CdO in P63/m, (10-10) surface, 12.3 Å film by PBEsol → IP 5.7 eV
alpha-Ga2O3 in R-3c, no. 167, (0001)-oriented surface, film 9.0 angstroms in thickness by r2SCAN → IP 7.0 eV
KO in Cmce, (110) surface, 4.8 Å film by SCAN+rVV10 → IP 2.2 eV
Cs2CuBrCl6 in I4/mmm, no. 139, (100)-oriented surface, film 11.2 angstroms in thickness by HSE06 → IP 7.4 eV